Simulation summary

trigonal AgScTe₂ (P3̄m1, no. 164) by r2SCAN+rVV10 => shear modulus 23 GPa, Young's modulus 61 GPa
tetragonal Mo₃Sb₅Te₂ (I4/mmm, no. 139) by r2SCAN+rVV10 => shear modulus 86 GPa, Young's modulus 209 GPa
cubic Nd₃SrTe₄ (Pm3̄m, no. 221) by PBEsol => shear modulus 26 GPa, Young's modulus 68 GPa
hexagonal Mn₃Re₂Si (P6₃/mmc, no. 194) by r²SCAN => shear modulus 147 GPa, Young's modulus 365 GPa